DFT results

Pnma Ca2Ge(011) deposited on I41/amd TiO2(101) by r2SCAN+rVV10 → W_sep 1.86 J/m², shortest distance across the interface 2.17 Å, dipole potential step across the interface -3.11 eV
Fm-3m Ag(111) deposited on Pm-3m LaAlO3(110) by r2SCAN+rVV10 (remark: this method failed a lab check: work of separation) → W_sep 0.834 J/m²
Pnnm Zr2Se(100) deposited on Pm-3m HoMg(110) by r2SCAN+rVV10 → W_sep 1.95 J/m², shortest distance across the interface 2.60 Å, contact potential Vc 0.0708 eV
P42/mnm RuO2(101) deposited on P42/n Ag4SiO4(110) by r2SCAN+rVV10 (remark: this method failed a lab check: work of separation) → W_sep 1.15 J/m²
Re(0001) on a Ga2O3(0001) (corundum type) substrate by r2SCAN+rVV10 (remark: this method failed a lab check: a work of adhesion's change between two substrates) → W_sep 1.50 J/m², interfacial work of adhesion (bounded above by 2γ of the metal) 1.50 J/m², Young–Dupré contact angle 122 deg
Fm-3m HfN(100) deposited on I-42d SiO2(110) by r2SCAN+rVV10 (remark: this method failed a lab check: work of separation) → W_sep 1.25 J/m²
Pnma Ni2Si(001) deposited on Pnna BiTaO4(010) by r2SCAN+rVV10 (remark: this method failed a lab check: work of separation) → W_sep 1.30 J/m²
P212121 BaGeO3(001) deposited on Fm-3m BaS(100) by r2SCAN+rVV10 → W_sep 0.771 J/m², shortest distance across the interface 2.63 Å, dipole potential step across the interface -0.904 eV
R-3m RbNdO2(10-14) deposited on P63/mmc InSe(0001) by r2SCAN+rVV10 → W_sep 0.293 J/m², shortest distance across the interface 3.42 Å, dipole potential step across the interface -0.666 eV
P31c Si3N4(10-10) on Pbcn Rh2O3(100) by r2SCAN+rVV10 → W_sep 2.06 J/m², shortest distance across the interface 1.66 Å, dipole potential step across the interface 1.24 eV
Fm-3m ThO2(111) on R-3m YOF(0001) by r2SCAN+rVV10 → W_sep 1.49 J/m², shortest distance across the interface 2.48 Å, dipole potential step across the interface -0.475 eV
K(110) on an anti-CdI2-type Ta2C(01−11) substrate by r2SCAN+rVV10 → W_sep 0.940 J/m², interfacial work of adhesion (bounded above by 2γ of the metal) 0.265 J/m², Young–Dupré contact angle 0 deg, interface spacing 2.95 Å
Cmcm ZrSi(001) deposited on I-43d Sc4C3(110), coincidence cell 2 by r2SCAN+rVV10 (remark: this method failed a lab check: work of separation) → W_sep 2.46 J/m²
Fm-3m Al(100) deposited on P63/mmc NiAs(10-11), coincidence cell 3 by r2SCAN+rVV10 → W_sep 2.60 J/m², shortest distance across the interface 2.29 Å, contact potential Vc -0.408 eV
P63/mmc Cd(10-10) deposited on F-43m LiZnN(110) by r2SCAN+rVV10 (remark: this method failed a lab check: work of separation) → W_sep 1.08 J/m²
P42/mnm TaO2(100) deposited on Cmcm SnSe(111) by r2SCAN+rVV10 (remark: this method failed a lab check: work of separation) → W_sep 0.574 J/m²
Pmc21 AlInN2(010) [wurtzite (10-10)] deposited on I4/mmm Tb2O2Te(101) by r2SCAN+rVV10 → W_sep 1.30 J/m², shortest distance across the interface 2.18 Å, dipole potential step across the interface 1.36 eV
P63/mmc WB2(0001) deposited on I-42d AgAlSe2(103) by r2SCAN+rVV10 (remark: this method failed a lab check: work of separation) → W_sep 2.59 J/m²
I41/amd YSi2(001) deposited on Pm-3m TaIr3(100), coincidence cell 2 by r2SCAN+rVV10 → W_sep 5.02 J/m², shortest distance across the interface 2.27 Å, contact potential Vc -0.496 eV
Fm-3m InTe(111) deposited on Pm-3m AuZn(111) by r2SCAN+rVV10 → W_sep 1.48 J/m², shortest distance across the interface 2.86 Å, contact potential Vc -0.512 eV
Fm-3m TiC(100) on P21/m TaS3(10-1) by r2SCAN+rVV10 → W_sep 0.484 J/m², shortest distance across the interface 1.79 Å, contact potential Vc -0.332 eV
R-3c IrF3(01-12) deposited on R-3c GaF3(01-12) by r2SCAN+rVV10 → W_sep 2.26 J/m², shortest distance across the interface 1.89 Å, dipole potential step across the interface -0.588 eV
Ibam Ba2ZnAs2(010) deposited on F-43m InSb(110) by r2SCAN+rVV10 → W_sep 0.450 J/m², shortest distance across the interface 2.85 Å, dipole potential step across the interface -1.54 eV
Cmcm BaPd(010) deposited on P-4m2 Ga2AsP(112) [zincblende (110)] by r2SCAN+rVV10 (remark: this method failed a lab check: work of separation) → W_sep 0.859 J/m²